DFT results

compound	system	functional	remark	O 1s binding energy shift in the initial-state approximation, relative to the O mean in the pristine film [eV]	initial-state O 1s core-level binding energy shift relative to the same atom in the defect-free structure [eV]
amorphous In-Zn-O with In:Zn = 5:1	O atom (of a hydroxyl; neighbours In at 2.24 Å (which has 6 O), In at 2.42 Å (5 O), In at 2.51 Å (5 O); H at 0.971 Å; 0.97 Å from the defect) at an O vacancy holding two H (charge +2; as one H on metal and a hydroxyl; the missing O was bonded to 3 In; nearest metals In at 2.0 Å, In at 2.3 Å, In at 2.7 Å, Zn at 2.8 Å and In at 3.5 Å)	r2SCAN	not checked against measurements; a learned potential made the glass; without the cell's charged background, about 0.2 eV higher per unit of positive charge; with the core hole its sign may differ	0.92	1.57
amorphous Ga-Zn-O with Ga:Zn = 1:5	O atom (bonded to 3 Zn; to 1 Ga and 3 Zn without the defect; 3.71 Å from the defect) at interstitial H (charge +1; as a hydroxyl; nearest metals Zn at 2.6 Å, Zn at 2.6 Å, Zn at 2.7 Å, Zn at 3.1 Å and Ga at 3.4 Å)	r2SCAN	not checked against measurements; a learned potential made the glass; includes a lasting rearrangement of the glass; without the cell's charged background, about 0.2 eV higher per unit of positive charge; with the core hole its sign may differ	-0.67	-0.93
amorphous indium gallium zinc oxide with an atomic ratio of In:Ga:Zn = 1:3:2	O atom (bonded to 1 In, 1 Ga and 2 Zn; 3.66 Å from the defect) at an O vacancy holding one H (charge -1; as H on metal; the missing O was bonded to 2 Ga and 2 Zn; nearest metals Ga at 1.8 Å, Zn at 2.2 Å, Ga at 2.4 Å, Zn at 3.3 Å and Ga at 3.6 Å)	r2SCAN	not checked against measurements; a learned potential made the glass; metals trap two of the electrons, and in HSE06 such forms are almost never as stable as charge +1; without the cell's charged background, about 0.2 eV higher per unit of positive charge; with the core hole its sign may differ	-0.15	0.20
amorphous Ga-Zn oxide (Ga:Zn = 5:1)	O atom (bonded to 3 Ga; 3.71 Å from the defect) at interstitial H (charge -1; as H on metal; nearest metals Ga at 1.6 Å, Ga at 2.3 Å, Ga at 2.8 Å, Ga at 2.9 Å and Zn at 3.0 Å)	r2SCAN	not checked against measurements; a learned potential made the glass; usually not the lowest form at this charge; without the cell's charged background, about 0.2 eV higher per unit of positive charge; with the core hole its sign may differ	-0.08	-0.63